At the DFT-PBEsol level, Co1 Cu1 Ir1 Rh1(11-20) surface in P3m1 (4.0 Å film) shows a DOS within ~0.2 eV of EF of 1.323 states/eV per atom, a degree of spin polarisation around EF of -12.24 % and a max. atomic spin moment ms of 1.868 Bohr magnetons.

According to DFT-PBEsol, Ge1 Rh2 Si1 Zn4 in P-6m2 has a volume of 15 Å3/atom.

At the HISS level, Fe2 Ni3 Pt5(101) surface in P4/mmm (10.6 Å film) shows a work function φ of 4.5 eV.

According to DFT-PBEsol, Cs1 F6 La1 Sn1 in P321 (remark: doubtful) has a hole effective mass (harmonic mean over directions) of 2.785 m_e.

At the DFT (r2SCAN) level, In2 La1 Mg1 Zn1(100) surface in I-4m2 (4.5 Å film) shows a work function φ of 3.6 eV.

According to PET-MAD-S 1.6 (machine-learned potential), a neutral Pd vacancy defect in Pd2 Pt9 Sb1 in P4/mmm (24-atom cell, from the pure elements) has an E_f of 0.9 eV.

At the HSE12s level, Hf on the Sc site (next to 3 C) in C1 Ga1 N1 Sc3 in P-3m1 (1 in 18) shows a DOS within ~0.4 eV of EF of 0.406 states/eV per atom.

According to DFT (LDA), Br4 Ca1 Rb2(010) surface in C2/m (10.8 Å film) has a calculated minimum direct band gap of 3.471 eV.

According to DFT-PBEsol, a neutral Rh vacancy defect (site 1 of 5) in Rh12 Sc1 Zr3 in P4/mmm (32-atom cell) has a DOS within ~0.4 eV of EF of 0.922 states/eV per atom.

At the rev-vdW-DF2 level, a neutral S vacancy defect in Hf2 S1 Se3 in P3m1 (24-atom cell) (remark: doubtful: the moment doesn't fit the electron count, so bands are partly filled on this k-mesh) shows a total spin moment per cell of 1.624 Bohr magnetons and a max. atomic spin moment ms of 0.228 Bohr magnetons.

According to DFT-PBEsol, Co1 Pt2 Rh6(100) surface in C2/m (10.8 Å film) has a surface energy per unit area of 2.9 J m⁻².

According to DFT-PBEsol, Ca1 Fe1 Mn1 Si2(100) surface in I-4m2 (7.7 Å film) has a DOS within ~0.2 eV of EF of 0.630 states/eV per atom and a max. atomic spin moment ms of 2.767 Bohr magnetons.